Calculated properties

TiN(111), with a full layer of O in the places of the next N, and H on one O in three, carrying the product of Mo(CO)6 → Mo(CO)5* + CO, reaction Mo(CO)5* + H2 → Mo(CO)5(H2) (which leaves the surface), cell footprint 0.93 nm² | r2SCAN+rVV10 (remark: the precursor's own reaction is doubtful) | Bader charge of the reacting O atom at the transition state -1.25 e | Bader charge of the reacting Mo atom at the transition state 1.39 e
α-quartz silicon(IV) oxide (#154), pair made of F replacing O and F replacing O, charge -1, spin 1/2, about C1 symmetry, nucleus: Si with 4 O at 1.58 to 1.63 Å, 3.14 Å from the atom with the most spin | r2SCAN on HSE06 geometries (remark: this charge is never the stable one) | net spin on the atom (in its Voronoi cell) 0.009 electrons
H-precovered Si(001)-(2×1), reaction site excepted, with one C atom in the subsurface directly under the site, reaction Cl* + H* → HCl(g) (recombinative desorption) at neighbouring atoms of two dimers in one row (Si-Cl and Si-H), cell cross-section 2.36 nm² parallel to the surface | RPBE//r2SCAN+rVV10 (remark: not checked against measurements) | reaction energy (to the separated products) 2.77 eV | reaction energy (to the adsorbed products, before desorption) 2.79 eV | desorption energy of the gaseous product -0.03 eV
a-Al2O3 with 7.2 F/nm², ligand transfer F* + Hhfac → hfac* + HF, which hands hfac to a top Al atom (originally bonded to 2 O and 2 F), simulation cell with a 1.11 nm² cross-section parallel to the surface | ωB97M-V//r2SCAN+rVV10 (remark: r2SCAN+rVV10 missed its lab check on barriers; a lower path may exist; one patch of a glass that a learned potential made; the barrier may be largely the molecule's release from another site; the surface is metastable, as it has a lower form) | activation barrier (from the adsorbed state) 1.23 eV | transition-state energy (relative to the separated reactants) -0.16 eV | reverse barrier (from the adsorbed products) 0.46 eV
gas-phase dissociative ionization e⁻ + RhCp(chd) → RhCp + chd⁺ + 2 e⁻, chd: 1,3-cyclohexadiene | PBE0-D3(BJ)//ωB97X-D3(BJ) (remark: not checked against measurements) | thermochemical threshold energy at 0 K 11.14 eV
gaseous HfCl(NH3)⁺, singlet, cation of: amminechlorohafnium | B2GP-PLYP-D3(BJ)//ωB97X-D3(BJ) | electronic energy of the triplet relative to the singlet 0.26 eV
silicon-rich hydrogenated amorphous silicon nitride (SiN:H) with 13% H (modelled as Si52N56H16), reaction Si-N + H2 → Si-H + H-N of one molecule with one Si-N bond, mean over 3 typical bonds | r2SCAN+rVV10 (remark: this method missed its lab check on reaction energies; the glass is a bond-switching model; at some sites the attacked bond doesn't fully break) | reaction energy (from the free gas and the empty glass, negative if favourable) 1.11 eV
aqueous conversion of [WO(C6H4O2)(OH)2(H2O)] (distorted octahedral, singlet, ligand bound by 2 phenolic O) to [WO(C6H4O2)(OH)2] (square pyramidal, singlet, ligand bound by 2 phenolic O), balanced by liquid water; ligand, in any protonation state: catecholate | ωB97M-V/SMD//B3LYP-D4 with no outer waters (remark: not checked against measurements) | standard Gibbs energy change at 25 °C 15.1 kJ/mol
freestanding (101)-oriented HfO2 thin film 8 cation layers thick, cut from the ferroelectric orthorhombic Pca2_1 phase, polar axis along c, 1 O per surface replaced by 2 F each, per 36 Å² cell | HSE06 on r2SCAN+rVV10 geometries (remark: not checked against measurements) | energy of the crystal that it was cut from relative to the bulk monoclinic (P21/c) phase 72.4 meV per cation
cubic yttrium(III) oxide (#206), Na interstitial, in the lowest-energy configuration along its migration path | r2SCAN (remark: a rival form or path lies close; not checked against measurements) | lowest principal value of the elastic dipole (positive if it expands the crystal) (charge +1, Fermi level at the valence band top) 6.1 eV | middle principal value of the elastic dipole (positive if it expands the crystal) (charge +1, Fermi level at the valence band top) 6.1 eV | highest principal value of the elastic dipole (positive if it expands the crystal) (charge +1, Fermi level at the valence band top) 6.4 eV
perovskite-type SrHfO3 with 2 Ga on the Hf sublattice and 1 vacancy on the O sublattice per 8 formula units, lowest arrangement found, stress-free, space group Amm2 | HSE06 on r2SCAN+rVV10 geometries (remark: not checked against measurements) | calculated band gap 4.64 eV
uncovered (110) face of tungsten, surface W atom (bonded to 10 W, and to O and C of the adsorbate; 0.1 Å above the adsorbate-free surface's top heavy atom; one of 3 alike) beside reacted tricarbonyl(1,3-cyclohexadiene)ruthenium (split into C8H8O2Ru (on W) and CO (on W)), coverage = 0.88/nm2 | RPBE ΔSCF on r2SCAN+rVV10 geometries (remark: its lab check passed, but had no case like this; other products may be lower) | core-level W 4f7/2 binding energy (from the Fermi level, calibrated to one measured line) 31.59 eV | core-level W 4f7/2 binding-energy shift (relative to the substrate's own line) 0.20 eV
Pd on graphene (one adsorbed atom), adsorption only, no surface reaction | rev-vdW-DF2 (remark: the same calculation in r2SCAN+rVV10 missed its lab check) | binding energy against the free atom (positive if bound) 1.32 eV
β-Si3N4(0001) with 6.0 NH2 and 6.0 NH per nm², band of the N-H stretch of hydrogen-bonded NH bonded to two Si (2 modes per cell) at the reacting site after the step N-H* + SiMe2(NMe2)2 → N-SiMe(NMe2)2* + CH4, 1.5 nm² cell | rev-vdW-DF2 (remark: such values missed their lab check in r2SCAN+rVV10; the product may have lower forms) | harmonic wavenumber (intensity-weighted mean) 3202 cm-1
NiAl (nickel monoaluminide) (#221), surface step running in the [011] direction on the (100) facet with aluminum termination, unreconstructed, one layer high, from the vicinal (2 -1 1) surface with terraces 4.0 Å wide, second lowest-energy edge termination in PBEsol at midway chemical potentials, whose least coordinated atom is Ni with 8 neighbours, with 1 fewer Al atom per period than the crystal and its terraces would have | PBEsol | lowering of the step energy by relaxation (per period) 147 meV | number of missing neighbours per period (within 2.98 Å, beyond the terraces') 4 | step period 4.05 Å | step height 2.86 Å
InP (indium monophosphide), Na interstitial, chemical potentials referenced to the elemental phases | HSE06 (remark: a lower state may be missing; not checked against measurements) | formation energy with Fermi level in mid gap 0.13 eV | most stable charge with Fermi level in mid gap 1 e | formation energy with Fermi level at valence band top (charge +1) -0.58 eV
polar Pca2₁ phase of Hf0.5Zr0.5O2 with 6.25 cat.% Y and compensating vacancies on 1.56% of O sites, Hf15Zr15Y2O63 SQS (one configuration), (001) film, in-plane strain +1% biaxial, single domain, long axis labelled 1, polarization axis labelled 3 with its sense taken from the fluorite parent | r2SCAN (remark: not checked against measurements) | elastic constant C11 298 GPa | elastic constant C22 372 GPa | elastic constant C33 366 GPa | elastic constant C23 117 GPa | elastic constant C13 89 GPa | elastic constant C12 107 GPa
Sn2Ni3 (#62), r²SCAN geometry, b < a < c setting | r2SCAN+SOC | ballistic conductance per area (across the (111) plane) 0.503 ×10¹⁵ S/m²
InGaZnO4 (indium gallium zinc oxide) (#10), pair made of a vacant In site and a H interstitial, Ga and Zn ordered in rows, charge -2, Cs symmetry, local vibrational mode: the 3rd highest of 3, a bend or wag of H across its bond to O | r2SCAN | isotope shift of the harmonic wavenumber (¹⁸O in place of ¹⁶O at an O 0.98 Å from the defect's H) -3.3 cm-1
gas-phase dissociative electron attachment e⁻ + In(OiPr)2 → In(OiPr) + OiPr⁻ | r2SCAN-D4//ωB97X-D3(BJ) (remark: not checked against measurements) | thermochemical threshold energy at 0 K -0.32 eV
gaseous WBr2 | PBE0-D3(BJ) (remark: a ground state's spin is unsure) | W-Br distance (centre to ligand) 2.399 Å | intrinsic atomic orbital charge on the central W 0.70 e | Bader charge on the central W 1.05 e
t-HfO2 (101) slab in vacuum (P42/nmc, 6 cation layers), indexed on a 3.6 × 3.6 × 5.2 Å cell, bare, doped with 1 Si for Hf per 45 Å² cell, dopants in the middle layers | one-shot HSE06 on r2SCAN+rVV10 orbitals and geometries (remark: not checked against measurements; the k-mesh can miss a band edge) | ionisation energy (face with the higher vacuum level) 7.81 eV | ionisation energy (face with the lower vacuum level) 7.70 eV | electron affinity (face with the higher vacuum level) 2.23 eV | electron affinity (face with the lower vacuum level) 2.12 eV | calculated band gap (counting any surface states) 5.58 eV
gaseous Zr(OtBu)⁺, cation of: (tert-butoxo)zirconium | ωB97M-V//ωB97X-D3(BJ) | ground-state spin multiplicity 3
gaseous RuCl3Br, name: bromotrichlororuthenium | ωB97X-D3(BJ) (remark: a ground state's spin is unsure) | Hirshfeld charge on the Ru atom 0.48 e | Hirshfeld charge on each Cl atom -0.13 e | Hirshfeld charge on the Br atom -0.09 e
gaseous triethoxyborane (B(OEt)3), C atom (bonded to 2 H, O and C; one of 3 alike), molecule in isolation | RPBE ΔSCF on r2SCAN+rVV10 geometries | core-level C 1s binding energy (from the vacuum level, calibrated to one measured line) 291.89 eV | core-level C 1s binding-energy shift (relative to C bonded to 4 H in gaseous CH4) 1.05 eV
Si(100)-(2×1) with Cl-Si-Si-Cl surface dimers (one Cl per dimer atom), full inhibitor layer of butanethiol (bound by BuSH + Cl* → C4H9S* + HCl), 1.18 nm² periodic slab, molecular surface concentration 6.8 nm⁻² | optB88-vdW//r2SCAN+rVV10 (remark: r2SCAN+rVV10 missed its lab check on layers' densities and losses; the full layer is unfavourable at 200 °C and 100 Pa; this layer may not form) | mean reaction energy per molecule 0.04 eV | reaction energy of putting back the most weakly held molecule -0.04 eV
CH3 substituting for N in freestanding monolayer h-BN | rev-vdW-DF2 (remark: the same atoms are lower as another defect; the conduction band edge is a weakly bound state; such values missed their lab check) | transition level below conduction band (+2/0) 5.83 eV | transition level below conduction band (0/-2) -0.57 eV
SiFI* → SiI* + F* step on the Si-terminated IrSi(011) slab (axes b < a < c) | rev-vdW-DF2 | F-Si distance in the transition state (breaking bond) 2.12 Å | magnitude of the transition state's imaginary frequency (rigid slab) 101 cm-1 | net Bader charge on the adsorbate in the transition state 0.16 e | zero-point correction to the forward barrier -0.02 eV
Σ29 (730)[001] symmetric tilt grain boundary in bcc Nb | r2SCAN (remark: not checked against measurements; may depend on the cell's size) | work of separation 3.57 J/m²
a single Mo adatom on Rh(111) under 3% of biaxial compression | PBEsol (remark: the same calculation in r2SCAN+rVV10 missed its lab check on metal adatoms) | adsorption energy from the free atom (negative if bound) -5.346 eV
180° ferroelectric domain wall lying in the (10-10) plane of wurtzite Al0.917Mg0.056Ta0.028N, IDB* zigzag wall, one random alloy configuration, 216-site supercell | r2SCAN+rVV10 | lattice constant a (of a single domain) 3.129 Å | lattice constant c (of a single domain) 4.991 Å
Ru(0001) surface with a 1/4 ML p(2×2) oxygen adlayer in hcp hollow sites, surface Ru atom (bonded to H, O and 9 Ru; 1.1 Å below the adsorbate-free surface's top heavy atom; one of 2 alike) beside reacted HBr (split into Br (on Ru) and H (on Ru)), coverage = 0.99/nm2 | r2SCAN ΔSCF on r2SCAN+rVV10 geometries (remark: other products may be lower) | core-level Ru 3d5/2 binding energy (from the Fermi level, calibrated to one measured line) 280.08 eV | core-level Ru 3d5/2 binding-energy shift (relative to the substrate's own line) 0.09 eV | initial-state part of the Ru 3d5/2 shift (relative to the substrate's own line) 0.15 eV | final-state (screening) part of the Ru 3d5/2 shift (relative to the substrate's own line) -0.06 eV